When CsAlF4 [I41/a] is calculated with GGA-PBE, the magnetic moment per atom is 0.00 μ_B/atom.
We ran r2SCAN+U on NiTiF6 [R-3, No. 148] and found that its magnetic moment per atom is 0.00 μ_B/atom.
We ran r²SCAN on Cs4TcAg3P4 [P-43m, No. 215] and found that its magnetic moment per atom is 0.00 μ_B/atom.
When Eu(PF6)F [R3, No. 146] is calculated with r2SCAN+rVV10 (remark: the magnetic order is undecided), the magnetic moment per atom is 0.78 μ_B/atom.
We ran r2SCAN+U on LaAc3Fe4O12 [R32, No. 155] and found that its magnetic moment per atom is 0.00 μ_B/atom.
We ran r2SCAN+rVV10 on Na3ScI2Br4 [C2/c] and found that its magnetic moment per atom is 0.00 μ_B/atom.
We ran r2SCAN+rVV10 on Rb2Ag2CrS4 [Ibam, No. 72] (remark: the magnetic order is undecided) and found that its magnetic moment per atom is 0.00 μ_B/atom.
We ran r²SCAN on V4ReGaC4 [P-6m2, No. 187] and found that its magnetic moment per atom is 0.00 μ_B/atom.
When TeS2 [P-3m1] is calculated with r2SCAN+rVV10, the magnetic moment per atom is 0.00 μ_B/atom.
When MnOsF6 [R-3, No. 148] is calculated with r2SCAN+U, the magnetic moment per atom is 0.38 μ_B/atom.
We ran rev-vdW-DF2 on KAgSe [P4/nmm, No. 129] and found that its magnetic moment per atom is 0.00 μ_B/atom.
We ran r2SCAN+rVV10 on ScHfBr4F2 [Cmmm, No. 65] and found that its magnetic moment per atom is 0.00 μ_B/atom.
We ran rev-vdW-DF2 on GeNBr [Pca21] and found that its magnetic moment per atom is 0.00 μ_B/atom.
When UCo [Pmma, No. 51] is calculated with r²SCAN, the magnetic moment per atom is 0.00 μ_B/atom.
When RbVMoCl6 [P3m1, No. 156] is calculated with HSE, the magnetic moment per atom is 0.00 μ_B/atom.
We ran r²SCAN on RbBOF2 [Pnma, No. 62] and found that its magnetic moment per atom is 0.00 μ_B/atom.
We ran GGA-PBE on Ta3WMo2N2 [P4mm, No. 99] and found that its magnetic moment per atom is 0.00 μ_B/atom.
When LiCr2O4 [Imma, No. 74] is calculated with r2SCAN+U, the magnetic moment per atom is 0.00 μ_B/atom.
We ran r²SCAN on ScHfRh2 [Fm-3m, No. 225] and found that its magnetic moment per atom is 0.00 μ_B/atom.
When tricopper phosphide [P-3m1, No. 164] is calculated with r²SCAN, the magnetic moment per atom is 0.00 μ_B/atom.
When RbKO2 [P-62m, No. 189] is calculated with r²SCAN, the magnetic moment per atom is 0.00 μ_B/atom.
We ran r2SCAN+U on LiFeMo2O8 [C2/m] and found that its magnetic moment per atom is 0.00 μ_B/atom.
We ran PBE+D3 on NbSCl3 [C2/c] and found that its magnetic moment per atom is 0.00 μ_B/atom.
We ran r²SCAN on NaReH8 [Amm2, No. 38] and found that its magnetic moment per atom is 0.00 μ_B/atom.
When RbAu4Ge4 [I4/m, No. 87] is calculated with r²SCAN, the magnetic moment per atom is 0.00 μ_B/atom.
We ran r²SCAN on cobalt dihydroxide [Fdd2, No. 43] and found that its magnetic moment per atom is 0.00 μ_B/atom.
We ran r2SCAN+rVV10 on La2Mg3Sb4 [P-3m1, No. 164] and found that its magnetic moment per atom is 0.00 μ_B/atom.
We ran r²SCAN on VNi6Rh [Cmmm] and found that its magnetic moment per atom is 0.29 μ_B/atom.
When GdC2 [I4/mmm] is calculated with r²SCAN, the magnetic moment per atom is 0.00 μ_B/atom.
We ran r²SCAN on Ba2AcBiO6 [P2_1/c, No. 14] and found that its magnetic moment per atom is 0.00 μ_B/atom.
We ran r2SCAN+U+rVV10 on LuCrF5 [C2/c, No. 15] (remark: the magnetic order is undecided) and found that its magnetic moment per atom is 0.57 μ_B/atom.
When CsAcRu2O7 [P4/mmm, No. 123] is calculated with r²SCAN, the magnetic moment per atom is 0.00 μ_B/atom.